First-principles data

Calculations on Pt2Pd3Sc4 (space group C2/m) with r²SCAN yield a C44 of 36.5 GPa, a C55 of 39.1 GPa, a C66 of 55.0 GPa, a C15 of 21.6 GPa, a C25 of -14.6 GPa and a C35 of -12.5 GPa.
With r²SCAN, we obtain for Os4Tb3Ge13 (space group Pm-3n) a Fermi-level DOS including spin-orbit effects of 0.38 per eV per atom.
With r²SCAN, we obtain for Ni4CaB4 (space group P42/n) an E_form of -0.35 eV per atom.
With r2SCAN+U+rVV10, we obtain for WHBr6 (space group P-1) a principal EFG component V_zz at the W site of -26.0 ×10²¹ V/m², a η_Q(W) of 0.01, a principal EFG component V_zz at the H site of 0.48 ×10²¹ V/m², a η_Q(H) of 0.28, an unsigned quadrupole coupling constant (QCC) of H of 0.033 MHz and a H NQR frequency ν_NQR (highest line) of 0.027 MHz.
Calculations on IrCs2F6 (space group P-3m1) with r²SCAN yield an average spin moment per Ir atom including induced moments of 1 μB.
With r²SCAN, we obtain for NdVGe3 (space group P63/mmc) an interband contribution to ε_2 at 3 eV of 26 and an interband contribution to ε_2 at 5 eV of 12.
Calculations on Pd4NiLa2As3 (space group P-4m2) with r²SCAN yield a net magnetization of 0.00 μ_B/atom.
Calculations on Ni2Na2TeO6 (space group C2/m) with r2SCAN+U yield a volume per atom of 11.7 Å3/atom.